Simulation summary

an NbOI2-type monolayer of TaOBrI (Br and I on alternate bridges, with the metals paired across Br) (relaxed from a polar start) was studied in PBEsol (remark: not checked against measurements; it has no polar well), where its metal-oxygen chain-axis lattice constant equals 3.854 angstrom, its repeat distance along the halogen-bridged axis equals 7.222 angstrom, its distance between the top and bottom atomic planes equals 4.20 angstrom and its dimerization, long minus short halogen-bridged metal–metal distance equals 1.279 angstrom.